Simulation summary

| compound | space group | case | method | result |
|---|---|---|---|---|
| orthorhombic ZnSiN<sub>2</sub> | - | +4.5% shear deformation between [001] and [100] | HSE06 | mean NN distance 1.811 Å; shortest Si–neighbor distance in the first coordination shell 1.728 Å; longest Si–X distance (X = first-shell neighbor) 1.753 Å |
| monoclinic MnAsS<sub>4</sub> | C2/m, No. 12 | up-up-down magnetic order | rev-vdW-DF2 | mean NN distance 2.328 Å |
| rhombohedral CdHg<sub>3</sub>S<sub>2</sub>Te<sub>2</sub> | R3m, No. 160 | uniaxial ε_[1-100] = +2%, ε<sub>⊥</sub> = 0 | r2SCAN | mean NN distance 2.671 Å; shortest Hg–neighbor distance in the first coordination shell 2.560 Å; longest Hg–X distance (X = first-shell neighbor) 2.857 Å |
| tetragonal VIr<sub>4</sub>Pd<sub>3</sub> | I4/mmm, No. 139 | lattice parameters set to VIr<sub>4</sub>Ni<sub>3</sub> values | r2SCAN | mean NN distance 2.565 Å; mean distance between the palladium site and the 12 closest atoms 2.630 Å |
| Hf5Fe | C2/m | +1.5% uniaxial strain along [001], other dimensions held | r2SCAN | mean NN distance 2.768 Å; shortest Fe–neighbor distance in the first coordination shell 2.554 Å; longest Fe–X distance (X = first-shell neighbor) 2.554 Å |
| orthorhombic CdHg<sub>4</sub>STe<sub>4</sub> | Imm2, No. 44 | lattice parameters set to MgHg<sub>4</sub>STe<sub>4</sub> values | r2SCAN | mean NN distance 2.752 Å; mean distance between the cadmium site and the 4 closest atoms 2.702 Å |
| Na3BrI2 | Imm2 | on the lattice of Ag3BrI2 | PBEsol | mean NN distance 2.681 Å; mean distance between the sodium site and the 4 closest atoms 2.752 Å |
| hexagonal U<sub>2</sub>NiZnSn<sub>2</sub> | P-6m2, No. 187 | +3% biaxial (0001) strain at constant perpendicular cell length | PBEsol | mean NN distance 2.819 Å; shortest Zn–neighbor distance in the first coordination shell 2.861 Å; longest Zn–X distance (X = first-shell neighbor) 3.235 Å |
| monoclinic TaPt<sub>2</sub>S<sub>3</sub>Se<sub>3</sub> | Cm, No. 8 | +3.6% biaxial (100) strain at constant perpendicular cell length | r²SCAN+D3(BJ) | mean NN distance 2.432 Å; shortest Ta–neighbor distance in the first coordination shell 2.327 Å; longest Ta–X distance (X = first-shell neighbor) 3.173 Å |
| monoclinic YbIn<sub>2</sub>O<sub>4</sub> | C2/m, No. 12 | lattice parameters set to YbFe<sub>2</sub>O<sub>4</sub> values | r2SCAN | mean NN distance 1.978 Å; mean distance between the indium site and the 5 closest atoms 2.038 Å |
| orthorhombic C<sub>4</sub>H<sub>11</sub>NO<sub>2</sub>S | Pmn2<sub>1</sub>, No. 31 | +2.25% shear deformation between [100] and [001] | HSE06+D3 | mean NN distance 1.155 Å; shortest H–neighbor distance in the first coordination shell 1.018 Å; longest H–X distance (X = first-shell neighbor) 1.091 Å |
| orthorhombic HfRh | Pmma, No. 51 | lattice parameters set to NbRh values | r2SCAN | mean NN distance 2.707 Å; mean distance between the hafnium site and the 12 closest atoms 2.834 Å |
| Ni2Cu3Pt3Al2 | Pm | on the lattice of Ni2Cu3Ag3Al2 | r2SCAN | mean NN distance 2.582 Å |
| cubic Ta<sub>7</sub>Ge | Pm-3, No. 200 | lattice parameters set to V<sub>7</sub>Ge values | r2SCAN | mean NN distance 2.437 Å; average distance from the Ta site to the atoms in its nearest-neighbour shell 2.742 Å |
| rhombohedral In<sub>4</sub>Al<sub>3</sub>P<sub>5</sub>As<sub>2</sub> | R3m, No. 160 | uniaxial ε_[11-20] = +3%, ε<sub>⊥</sub> = 0 | HSE06 | mean NN distance 2.466 Å; shortest As–neighbor distance in the first coordination shell 2.456 Å; longest As–X distance (X = first-shell neighbor) 2.656 Å |
| monoclinic C<sub>2</sub>H<sub>8</sub>FN<sub>4</sub>O<sub>4</sub>P | Cc, No. 9 | uniaxial ε_[001] = -2.4%, ε<sub>⊥</sub> = 0 | HSE06+D3 | mean NN distance 1.151 Å; shortest P–neighbor distance in the first coordination shell 1.481 Å; longest P–X distance (X = first-shell neighbor) 1.572 Å |
| tetragonal Ba<sub>2</sub>Ag<sub>4</sub>In<sub>3</sub>Ga | P-4m2, No. 115 | uniaxial ε_[110] = +1%, ε<sub>⊥</sub> = 0 | r2SCAN | mean NN distance 2.973 Å; shortest Ba–neighbor distance in the first coordination shell 3.663 Å; longest Ba–X distance (X = first-shell neighbor) 3.768 Å |
| monoclinic Ti<sub>8</sub>CoIr | P2<sub>1</sub>/m, No. 11 | +0.75% shear deformation between [001] and [100] | r2SCAN | mean NN distance 2.618 Å; shortest Co–neighbor distance in the first coordination shell 2.561 Å; longest Co–X distance (X = first-shell neighbor) 2.596 Å |
| trigonal Nb<sub>2</sub>Ti<sub>3</sub>S<sub>2</sub>Se<sub>8</sub> | P3m1, No. 156 | lattice parameters set to Nb<sub>2</sub>Sn<sub>3</sub>S<sub>2</sub>Se<sub>8</sub> values | r²SCAN+rVV10 | mean NN distance 2.579 Å; mean distance between the titanium site and the 6 closest atoms 2.570 Å |
| monoclinic C<sub>6</sub>Cl<sub>4</sub>S<sub>4</sub> | P2<sub>1</sub>/c, No. 14 | uniaxial ε_[001] = +2.4%, ε<sub>⊥</sub> = 0 | r²SCAN+D3(BJ) | mean NN distance 1.562 Å; shortest S–neighbor distance in the first coordination shell 1.745 Å; longest S–X distance (X = first-shell neighbor) 1.759 Å |
| PtSnSe3 | C2/m | on the lattice of PdSnSe3 | r²SCAN+rVV10 | mean NN distance 2.489 Å; mean distance between the platinum site and the 4 closest atoms 2.465 Å |
| tetragonal Al<sub>4</sub>Ni<sub>3</sub>Ag | P-4m2, No. 115 | uniaxial ε_[001] = +1.6%, ε<sub>⊥</sub> = 0 | r2SCAN | mean NN distance 2.527 Å; shortest Ni–neighbor distance in the first coordination shell 2.508 Å; longest Ni–X distance (X = first-shell neighbor) 2.903 Å |
| tetragonal CoPt<sub>3</sub> | P4/nmm, No. 129 | lattice parameters set to CoMn<sub>3</sub> values | PBEsol | mean NN distance 2.339 Å; mean distance between the platinum site and the 12 closest atoms 2.488 Å |
| tetragonal Mo<sub>2</sub>V<sub>2</sub>FeCoGa<sub>2</sub> | P-4m2, No. 115 | lattice parameters set to Mo<sub>2</sub>Mn<sub>2</sub>FeCoGa<sub>2</sub> values | PBEsol | mean NN distance 2.496 Å; mean distance between the vanadium site and the 8 closest atoms 2.511 Å |